DFT results

| compound | space group | system | theory | computed bandgap [eV] |
|---|---|---|---|---|
| AlB4N5 | I-4, No. 82 | - | PBE0 | 6.03 |
| RuV2 | P-3m1, No. 164 | - | HSEsol | 0.00 |
| CS2 | Cmce | -2.4% biaxial strain in the (001) plane, other dimensions held | r2SCAN+D3(BJ) | 3.14 |
| Sn4ReNb3W4 | Amm2, No. 38 | - | HSE06 | 0.00 |
| Tl2SeCl4Br2 | I4/mmm, No. 139 | -3% isotropic strain within the (001) plane | LDA | 2.14 |
| Ga3InBAs5 | R3m, No. 160 | at 2 gigapascals | SCAN | 0.00 |
| HfSi2O6 | C2, No. 5 | - | TPSS | 5.69 |
| Ni2Te | Cmcm, No. 63 | keeping the Ni2Se lattice | r²SCAN | 0.00 |
| Cu2CdHfSe2Te2 | Fmm2 | on the lattice of Cu2CdTiSe2Te2 | HSE06 | 1.55 |
| Ti2I5Br | Amm2, No. 38 | +2% isotropic strain within the (001) plane | rMS-RPBEl | 0.53 |
| Ag2Au8NbTa | P4/mmm, No. 123 | uniaxial strain ∥ [001]: +0.75% | r²SCAN | 0.00 |
| C2H7N3O2 | P-1, No. 2 | - | DD-r2SCANH | 7.10 |